1. Ag3Co3O4 in R-3m, #166: PBEsol (remark: not the ground state; doubtful) C11 44.85 GPa, C12 44.80 GPa, C13 20.05 GPa, C33 58.46 GPa, C44 5.08 GPa
2. RbGeH3 in R3m, #160: r2SCAN heat of formation -0.2 eV atom⁻¹
3. fergusonite NbLaO4, under biaxial strain of +2% in the (010) plane, other dimensions fixed: r2SCAN+D3(BJ)-ATM mean electronic dielectric constant ε_∞ 4.326, n_∞ (orientational average) 2.080; vs expt.: unstrained NbLaO4 (fergusonite, C2/c): refractive index 2.077 (single crystal, least principal value)
4. AlBNP in P3m1, #156, (0001) plane strained biaxially by -1.5%: vdW-DF3-opt2 mean atomic volume 11 Å^3/atom